Calculated properties

Fm-3m Cu(110) on P3121 GeO2(10-11) was studied in r2SCAN+rVV10 with HSE06 band edges (remark: this method failed a lab check: a barrier's change between two metals on one substrate), where its electron barrier equals 1.34 eV and its hole barrier equals 4.09 eV.